DFT results

Compound; Case; Theory; Remark; Result
an As vacancy near the interface of HfO2 on In-terminated InAs(001); 1.9 Å into the InAs from interface 1, the upper cation-terminated (001) face of InAs against HfO2, at a site bonded to 4 In; r2SCAN meta-GGA; "one site in one model; one charge is only metastable; includes a wider rearrangement of the stack; not converged with the cell's size; the same calculation in HSE06 missed its lab check"; "+1/-1 CTL relative to the InAs VBM 0.44 eV; 0/-1 CTL relative to the InAs VBM 0.34 eV; -1/-2 CTL relative to the InAs VBM 0.95 eV; -1/-3 CTL relative to the InAs VBM 0.83 eV; -2/-3 CTL relative to the InAs VBM 0.71 eV; -3/-4 CTL relative to the InAs VBM 1.59 eV"
an As vacancy near the interface of Al2O3 on In-terminated InAs(001); 2.0 Å into the InAs from interface 1, the upper cation-terminated (001) face of InAs against Al2O3, at a site bonded to 4 In; HISS; "one site in one model; one charge is only metastable; includes a wider rearrangement of the stack; the defect moves or rebonds away from this site; not converged with the cell's size; the same calculation in HSE06 missed its lab check"; -1/-3 CTL relative to the InAs VBM 1.64 eV